First-principles data

GeSi3 in P-4m2, Mo dopant on a Si site, ordered alloy, 1c site with 4 Si nearest neighbors at an average distance of 2.36 Å by r2SCAN meta-GGA → distance from the Mo atom to its nearest neighbour, Si (charge 0) 2.45 Å, displacement of the Mo atom from the lattice site (charge 0) 0.05 Å, distance from the Mo atom to its nearest neighbour, Si (charge -1) 2.41 Å, displacement of the Mo atom from the lattice site (charge -1) 0.05 Å
FeSi-type ruthenium monosilicide in P213, Mo interstitial by DD-RSH-CAM → distance from the Mo atom to its nearest neighbour, Si (charge +3) 2.26 Å, distance from the Mo atom to its nearest neighbour, Si (charge +2) 2.26 Å